Computed values

With optB88-vdW//rev-vdW-DF2, we obtain for the reaction Mo(CH2CHCH2)(CH2CHCH)* → Mo(CH2CHCH2)* + CH2CHCH* on Mo(110) (remark: the same calculation in rev-vdW-DF2 missed its lab check; the barrier may be too low, as DFT didn't follow the whole path) an activation barrier from the adsorbed reactant of 0.90 eV.